Simulation summary

| crystal | space group | case | functional | electron affinity [eV] |
|---|---|---|---|---|
| BaSF(100) surface | C2/m | 8.8 Å thick layer | vdW-DF3-opt1 | 1.6 |